First-principles data

FeCo₄Ga₅ (P4/mmm), (110) slab, 8.0 Å film by r2SCAN (remark: doubtful) → electron work function 4.66 eV
Ni₅GaSe₂ (I4/mmm), two-dimensional (2D) nanosheet, 1 layer by vdW-DF-cx → electron work function 4.66 eV
NiAg₂Al₅ (R3m), (112̄0) slab, 4.3 Å film by r2SCAN (remark: doubtful: the cells may differ in a second way, such as a distortion that only some of them made, so their differences needn't come from the stated change) → electron work function 4.44 eV
CoNi₅Zn₆ (Cmmm), (010) slab, 17.4 Å film by PBEsol → electron work function 4.62 eV
WRuNi₂ (I4̄m2), (100) slab, 7.4 Å film by HSE06 → electron work function 4.63 eV
TiNb2Ru3 (P-3m1), (10-10) surface, 3.8 Å film by vdW-DF3-opt2 → electron work function 4.23 eV
V₅MnRu₄ (P4/mmm), (101) slab, 11.5 Å film by r2SCAN → electron work function 3.96 eV
CeRuSn (C2/m), (001) slab, 9.6 Å film by r2SCAN+SOC → electron work function 4.14 eV